According to r2SCAN, TiMoC2 (R-3m) has a mass density of 6.85 g/cm3, a signed distance to the hull of all other phases (positive above) of 109 meV/atom, a cohesive energy of 6.91 eV per atom and a total DOS at the Fermi energy of 0.31 per eV per atom.
At the r2SCAN+U level, TiW2O6 (Pmn2_1) shows a formation energy of -2.41 eV per atom.